Cd2 O5 Zn3 (Cm), +1.2% [100] uniaxial strain by PET-MAD-S 1.6 (machine-learned potential) => lowest ω_opt(Γ) (< 0 if imaginary) 59.23 1/cm
Pb6 Te7 Zn1 (I4/mmm) by DFT-HSE06 => calculated minimum direct band gap 1.181 eV
Au2 Hf1 Mg1 (Fm-3m) by DFT-r2SCAN => elastic stiffness c44 57.97 GPa, Poisson's ratio (Hill) 0.368, polycrystalline longitudinal elastic wave velocity vl 3.729 km/s, isotropic aggregate VS 1.704 km/s, elastic-constant Debye temperature TD 217.1 K
Hg3 S1 Se1 Te1 (Cc) by DFT (LDA) => max. Γ phonon freq. (computed cell) 265.2 1/cm, energy of mixing ΔE_mix (reference states: Hg3SSe2 and Hg3STe2, both in space group Cc) 2.373 meV atom⁻¹
Ca1 In2 O1 S3 (Cm) by DFT-r2SCAN => lowest ω_opt(Γ) (< 0 if imaginary) 77.17 1/cm, direction-averaged optical dielectric constant 5.253, polarization-averaged long-wavelength refractive index 2.292
B4 In1 N5 (I-4m2) by DFT-HSE06 => calculated energy band gap 2.9 eV
As1 Cs1 Te2 (R3m) by AK13 => average electron effective mass 0.23 m0
S1 Se5 Zr3 (P3m1) by DFT (LDA) => V/N 23 Å³ per atom
Cd3FeCu2O6 (C2/m) by HSE12s (remark: doubtful) => V/N 12 Å³ per atom
Ba1 Sc2 Y1 (P4/mmm) by DFT-PBEsol => ρλ perpendicular to the c-axis 11.07 10⁻¹⁶ Ω m², ρλ along the c-axis 23.97 10⁻¹⁶ Ω m²
Hf3 S3 Se2 Te1 (P3m1) by r2SCAN+rVV10 => V/N 25 Å³ per atom
K2 Nb1 O6 Sn1 (Fm-3m) by DFT-HSE06 => calculated energy band gap 0.0 eV
La2 S1 Se2 (Immm) by PET-MAD-S 1.6+D3(BJ) (machine-learned potential) (remark: without LO-TO splitting) => highest-frequency Γ mode without LO–TO splitting 238 1/cm
Cr1 Mo2 Pt8 W1 (I4/mmm) by DFT (LDA) (remark: doubtful: it includes the strain energy of another functional's geometry) => formation enthalpy -0.3 eV atom⁻¹
Cd1 O6 Sn1 Te1 (P312) by DFT-PBEsol => formation enthalpy -1.3 eV atom⁻¹
Na2LaBiSeS3 (Pm) by DFT-r2SCAN => hole eff. mass (directional harmonic avg.) 0.561 m0, max. Γ phonon freq. (computed cell) 247.6 1/cm, energy of mixing ΔE_mix (reference states: Na2LaBiS4 and Na2LaBiSe4, both in space group P2/m) 10.06 meV atom⁻¹
MgHgZn2Se4 (P-4m2), -1.5% biaxial strain in the (001) plane by r2SCAN50 (remark: doubtful: differences from other cells or methods may come from unequal k-meshes, smearings or other settings) => calculated minimum direct band gap 4.020 eV
Mn4 Si3 Sn1 Y2 (Amm2) by DFT-PBEsol => lowest ω_opt(Γ) (< 0 if imaginary) 91.27 1/cm
Ti6Zn4AlCd (C2/m) by DFT-r2SCAN => electronic density of states near the Fermi level (within about 0.4 eV) 0.548 states/eV per atom, spin polarization near EF 7.60 %, maximum atom-resolved spin moment 0.829 Bohr magnetons
CuRh2Zn (I-4m2), on the lattice of IrRh2Zn by HISS => calculated energy band gap 0.0 eV
Al1 Hg2 Li1 Se4 (I-4), +1% biaxial strain parallel to (110) by DFT-r2SCAN (remark: doubtful) => total (electronic + ionic) dielectric constant 14
Al4 As1 P2 Sb1 (R3m) by DFT-PBEsol => V/N 23 Å³ per atom
C3 Cr1 Si1 Ta1 (P3m1) by SCAN+rVV10 => formation enthalpy 0.1 eV atom⁻¹
Mo1 Si8 V1 W2 (Pmmm) by DFT-PBEsol => formation enthalpy -0.5 eV atom⁻¹